crystal & symmetry & case & method & electronic DOS in a window of about ±0.4 eV centered on the Fermi energy [states/eV per atom] \\
\hline
Ti8Ga4CN3 & P-3m1 & Al substituting for Ga (site 1 of 2), 25% Al & LDA+SOC & 0.433 \\
orthorhombic SrPd2Bi & #59 & - & vdW-DF-C09 & 0.491 \\
SrMgAu2Ga2 & P-3m1 & Sn substituting for Mg, 1 in 9 & HSE & 0.331 \\
tetragonal BaInAuGe2 & #107 & - & HSEsol & 0.314 \\